Simulation summary

Crystal & Symmetry & Theory & Result & measured \\
\hline
Sc4RuPd3 & P4/mmm & DFT-r2SCAN & theoretical density 7.14 g/cm^3; decomposition energy (negative if stable) 6 meV/atom; atomization energy per atom 5.21 eV atom⁻¹; total density of states (TDOS) at E_F 0.46 per eV per atom & - \\
Ru₂LuHo₂Si₃ & Cmcm, orthorhombic & DFT-r2SCAN & theoretical density 8.82 g/cm^3; decomposition energy (negative if stable) 0 meV/atom; total density of states (TDOS) at E_F 0.36 per eV per atom & - \\
BaCHF₂ & P1̄, triclinic & r²SCAN+rVV10 & theoretical density 4.35 g/cm^3; decomposition energy (negative if stable) 38 meV/atom; atomization energy per atom 5.37 eV atom⁻¹ & - \\
SnPbZr₂Hf₄B₁₀ & P3m1, trigonal & DFT-r2SCAN & theoretical density 9.97 g/cm^3; decomposition energy (negative if stable) 54 meV/atom; atomization energy per atom 6.73 eV atom⁻¹; total density of states (TDOS) at E_F 0.12 per eV per atom & - \\
Zn₅IrNi₁₄N₄ & P4/m, tetragonal & DFT-r2SCAN & theoretical density 9.10 g/cm^3; atomization energy per atom 4.27 eV atom⁻¹; total density of states (TDOS) at E_F 0.538 per eV per atom & - \\
ZrPr₂S₅ & Pnma, orthorhombic & DFT-r2SCAN & theoretical density 5.05 g/cm^3; decomposition energy (negative if stable) -46 meV/atom & - \\
ScMg₂BiO₆ & R3, rhombohedral & DFT-r2SCAN & theoretical density 5.74 g/cm^3; decomposition energy (negative if stable) 5 meV/atom; atomization energy per atom 5.16 eV atom⁻¹ & - \\
Au & R3̄, rhombohedral & r²SCAN+rVV10 & theoretical density 18.51 g/cm^3; decomposition energy (negative if stable) 58 meV/atom; atomization energy per atom 3.76 eV atom⁻¹; total density of states (TDOS) at E_F 0.28 per eV per atom & Au (Fm-3m): cohesive energy = 3.78 eV per atom (0 K); Au (fc cubic, Fm-3m): density = 19.3 g/cm³ (293 K) \\